With DFT (PBEsol), we obtain for Ce at the In position (Ce_In) in Ga1 In1 O4 Zn1 [R3m, rhombohedral] (ordered model, charge +1) (remark: its small supercell probably lowers the symmetry) a minimum principal value of the onsite force-constant tensor Φii of the cerium atom of 11.4 eV/Å², a Ce self-force constant in the principal direction of intermediate stiffness of 20.7 eV/Å² and an on-site IFC of Ce (stiffest axis) of 20.7 eV/Å².